Calculated properties

With DFT (r2SCAN), we obtain for orthorhombic Cs₃TlPb₄ (space group Pmmn) a volumetric mass density of 5.93 g/cc, an E_compound − E_competing phases of 12 meV/atom and a cohesive energy Ec of 2.24 eV atom⁻¹.

With DFT (r2SCAN), we obtain for rhombohedral Gd₂FeAl₃ (space group R3̄m) a maximum local magnetic moment of 7.37 Bohr magnetons, a magnetisation μ0M of 1.25 T, a magnitude of the spin polarization at the Fermi level of 43 % and an energy of the lowest non-ferromagnetic order relative to the ferromagnetic state of -49 meV per magnetic atom.

With PBEsol+DMFT at 600 K with a fixed double counting, paramagnetic, we obtain for hexagonal CoNiGe (space group P6₃/mmc) (double counting: fixed, kelvin: 600) a DMFT gap in the paramagnetic phase of 0.0 eV, a DFT+DMFT mass enhancement factor of 1.7, a Sommerfeld coefficient γ per formula unit from DMFT of 12.5 mJ/(mol K²), a largest long-lived local moment along one axis in paramagnetic DMFT of 0.4 Bohr magnetons and a highest DMFT-calculated instantaneous local moment along the quantization axis of 1.48 Bohr magnetons.

Calculations on Gd2Mo2C3 (space group C2/m) with DFT (PBE) yield a volumetric mass density of 8.49 g/cc, an E_compound − E_competing phases of -66 meV/atom, a cohesive energy Ec of 6.54 eV atom⁻¹ and an electronic DOS g(EF) of 0.28 per eV per atom.